ordered WGe₀.₄Si₁.₆ (space group I4mm)
functional: PW91
average DOS within approximately ±0.4 eV of the Fermi level: 0.152 states/eV per atom